Computed values

| Crystal | Space group | Theory | K_0 [GPa] |
|---|---|---|---|
| tetragonal SrNiRuB2 | I-4m2 | DFT (r2SCAN) | 101 |
| orthorhombic Ba2Ga3Ge | Pmm2 | DFT (r2SCAN) | 45 |
| tetragonal SrMoO2N | P4/mmm | DFT (r2SCAN) | 212 |
| SrCa2MgPd | P4/mmm | DFT (r2SCAN) | 29 |
| cubic Ta3CoAl2N | Fd-3m | DFT (r2SCAN) | 228 |
| orthorhombic La2CoS | Cmcm | r2SCAN+rVV10 | 61 |
| trigonal Ca4Bi2O9 | P-3c1 | DFT (r2SCAN) | 110 |
| CuAu2 | I4/mmm | DFT (r2SCAN) | 154 |
| orthorhombic NbMnFe | Imma | DFT (r2SCAN) | 147 |
| SrAg2ZnAl | Imm2 | DFT (r2SCAN) | 60 |
| tetragonal URh2Ge2 | P4/nmm | DFT (r2SCAN) | 153 |
| triclinic K2MgCr2O8·2H2O | P-1 | DFT (r2SCAN) | 42 |